Calculated properties

Q: What does HSE give for tetragonal NbPt₉Zn₂ in P4/mmm, no. 123?
A: The density of states within about 0.4 eV of the Fermi energy is 0.482 states/eV per atom.

Q: What does DFT-LDA give for NaTi5Se8 in C2/m?
A: The density of states within about 0.4 eV of the Fermi energy is 0.713 states/eV per atom.

Q: What does AM05 give for monoclinic Ti₄CoPt₃Si₄ in Pm, no. 6?
A: The density of states within about 0.4 eV of the Fermi energy is 0.583 states/eV per atom.

Q: What does r2SCAN+rVV10 give for Re on the Mn site (ReMn) in tetragonal CrMnPd₆ in P4/mmm, no. 123 (1 out of 4)?
A: The density of states within about 0.4 eV of the Fermi energy is 0.976 states/eV per atom, the spin polarization near EF is 32.62 %, the total magnetization of the cell is 26.86 μ_B and the maximum atom-resolved spin moment is 4.306 μ_B.

Q: What does HSE give for P substituting for N in Na3N in Pm-3m (1 in 8)?
A: The density of states within about 0.4 eV of the Fermi energy is 0.539 states/eV per atom.

Q: What does r2SCAN+SOC give for tetragonal Ti₂TaSb in P4₂/mmc, no. 131?
A: The density of states within about 0.4 eV of the Fermi energy is 1.200 states/eV per atom.

Q: What does r2SCAN+D3(BJ)-ATM give for Li substituting for Zn (site 3 of 3) in La2CuZn4Ga3 in C222 (1 in 12)?
A: The density of states within about 0.4 eV of the Fermi energy is 0.420 states/eV per atom.

Q: What does GGA-PBEsol give for neutral antisite Li on the U sublattice (LiU) in trigonal Li₂UN₂ in P3̄m1, no. 164 (simulation box of 30 atoms)?
A: The density of states within about 0.4 eV of the Fermi energy is 0.674 states/eV per atom, the spin polarization near EF is 50.07 %, the total magnetization of the cell is 6.779 μ_B and the maximum atom-resolved spin moment is 1.392 μ_B.

Task: estimate the r2SCAN-L result for Cd on the Pd site (CdPd) (next to 3 Ag and 9 Pd) in rhombohedral Pd₆Ag₂Cu₃ in R3̄m, no. 166 (x_Cd = 5.56%).
Answer: density of states within about 0.4 eV of the Fermi energy 0.587 states/eV per atom

Q: What does GGA-PBEsol give for neutral antisite Mn on the Pd sublattice (MnPd) in tetragonal SrPdMnGe₂ in I4̄m2, no. 119 (simulation box of 25 atoms) (remark: doubtful)?
A: The density of states within about 0.4 eV of the Fermi energy is 0.561 states/eV per atom and the maximum atom-resolved spin moment is 3.157 μ_B.

Task: estimate the r²SCAN result for trigonal Fe₂Ni₇ in P3̄1m, no. 162.
Answer: density of states within about 0.4 eV of the Fermi energy 0.881 states/eV per atom, spin polarization near EF -66.94 % and maximum atom-resolved spin moment 3.001 μ_B

Task: estimate the HSE result for a neutral Sr interstitial (Srᵢ) in tetragonal Sr₂IrPt₃Ge₄ in P4̄m2, no. 115 (simulation box of 30 atoms).
Answer: density of states within about 0.4 eV of the Fermi energy 0.288 states/eV per atom

Q: What does r²SCAN give for O on the N site (ON) (next to 3 Mg, 2 Ta and 1 Ti) in rhombohedral Mg₄Ta₃TiN₈ in R3̄m, no. 166 (1 out of 16)?
A: The density of states within about 0.4 eV of the Fermi energy is 0.282 states/eV per atom.

Task: estimate the r²SCAN result for a neutral Ag vacancy (VAg) in tetragonal Pt₃AgZn₂ in P4/mmm, no. 123 (simulation box of 24 atoms).
Answer: density of states within about 0.4 eV of the Fermi energy 0.305 states/eV per atom

Task: estimate the rev-vdW-DF2 result for Co substituting for Fe in HfFeAl5 in P4/mmm (1 in 4).
Answer: density of states within about 0.4 eV of the Fermi energy 0.384 states/eV per atom

Q: What does HSE give for BaCaIrGa in R3m?
A: The density of states within about 0.4 eV of the Fermi energy is 0.672 states/eV per atom.